DFT results

When the reaction H2O2* + Cl* → OOH* + HCl* on Ir(111) is calculated with rev-vdW-DF2 (remark: not checked against measurements), the surface reaction energy ΔE, each adsorbate in its own cell is 1.13 eV.
When the etch step (*Si)SiHCl2 → *SiCl + SiHCl(g) (SiHCl leaving) on (111) surface of silicon with every outermost atom terminated by a single hydrogen atom (1.15 nm² surface cell) is calculated with rev-vdW-DF2//r2SCAN+rVV10 (remark: r2SCAN+rVV10 missed its lab check on desorption), the energy change on reaction to the separated products is 2.29 eV.
We ran rev-vdW-DF2//r2SCAN+rVV10 on the etch step *W + *F → WF(g) (the W is an adatom, and takes F from the terrace) on W(110) with 0.9 F per nm² on its terrace (1.13 nm² cell) (remark: not checked against measurements; the open-shell product is less sure) and found that its ΔE to the separated products is 6.83 eV and its energy cost of releasing the gaseous product from its lowest adsorbed form found is 7.46 eV.
When surface decomposition of SiHI2* to SiI2* + H* on the Si termination of NbSi2(10-12) is calculated with r2SCAN+rVV10//rev-vdW-DF2 (remark: not checked against measurements; the surface itself rearranges), the surface reaction energy ΔE, each adsorbate in its own cell is -0.60 eV.
When the reaction SiH3F* → SiH2F* + H* on Mo(110) is calculated with optB88-vdW//rev-vdW-DF2 (remark: not checked against measurements), the surface reaction energy ΔE, each adsorbate in its own cell is -0.35 eV.
When surface decomposition of CH2NH2* to CHNH2* + H* on the Al termination of Al3Ta(110) is calculated with rev-vdW-DF2 (remark: not checked against measurements), the surface reaction energy ΔE, each adsorbate in its own cell is 1.05 eV.
When the reaction Si-C + H2 → Si-H + H-C of one molecule with one Si-C bond in a-SiC:H with 42 at.% H (modeled as Si40C44H60) (on average for 3 bonds taken as representative) is calculated with r2SCAN on r2SCAN+rVV10 geometries (remark: the same calculation in r2SCAN+rVV10 missed its lab check on reaction energies; the glass is a bond-switching model), the reaction energy relative to the gas-phase molecule and the pristine glass (negative = exothermic) is 0.70 eV.
We ran RPBE//rev-vdW-DF2 on surface decomposition of CH3CCH2* to CH3CCH* + H* on the Al termination of Al3Ti(110) (remark: not checked against measurements) and found that its surface reaction energy ΔE, each adsorbate in its own cell is 0.23 eV.
We ran rev-vdW-DF2//r2SCAN+rVV10 on the reaction Ru(tmm)(CO)3 → C7H5O3Ru* + H* (by C-H scission; Ru(tmm)(CO)3 = tricarbonyl(trimethylenemethane)ruthenium) at a full inhibitor layer of pivalic acid (bound by tBuCOOH → C5H9O2* + ½ H2; 3.8 per nm²), less one molecule per cell, on bare (0001) face of ruthenium (1.57 nm² supercell) (remark: not checked against measurements; the inhibitors move aside, over an unknown barrier) and found that its E(adsorbed products) − E(separated reactants) is -0.48 eV.
When the ligand transfer O* + NbF5 → O-NbF4* + F*, which hands F to a top Cu atom (originally bonded to 1 O) on bare Cu2O(111) (1.24 nm² cell) is calculated with HSE06-D3(BJ)//r2SCAN+rVV10 (remark: not checked against measurements), the product energy with respect to the separated reactants is -0.79 eV.
We ran rev-vdW-DF2 on r2SCAN+rVV10 geometries on the reaction Si-O + HF → Si-F + H-O of one molecule with one Si-O bond in CH2-bridged OSG (SiCOH) with CH2 at 25% of the bridging sites (modeled as Si32C16O48H32) (site selected as typical, Si–O distance 1.63 Å, first shell of 4 O for the attacked Si and 2 Si for the leaving O, Si–O–Si = 144°) (remark: the same calculation in r2SCAN+rVV10 missed its lab check on reaction energies; the glass is a bond-switching model) and found that its reaction energy relative to the gas-phase molecule and the pristine glass (negative = exothermic) is 0.55 eV.
When the elementary step CH2CHCHC* → CHCHCHC* + H* at the Al/Ir-terminated (110) surface of IrAl is calculated with optB88-vdW//rev-vdW-DF2 (remark: not checked against measurements), the surface reaction energy ΔE, each adsorbate in its own cell is -0.04 eV.